First-principles data

We ran LAK on r2SCAN geometries on a Ga atom (bonded to 4 O; 3.33 Å from the defect) at an O vacancy holding one H (charge -1; as H on metal; the missing O was bonded to 2 Ga and 1 Zn; nearest metals Ga at 1.4 Å, Zn at 1.5 Å, Ga at 2.1 Å, Zn at 3.1 Å and Ga at 3.3 Å) in amorphous Ga-Zn mixed oxide with a molar Ga-to-Zn ratio of 2:1 (remark: such values missed their lab check; a learned potential made the glass; metals trap two of the electrons, and in HSE06 such forms are almost never as stable as charge +1; the sign means little, as η is near 1) and found that its quadrupole coupling C_Q of ⁷¹Ga is -13.6 MHz.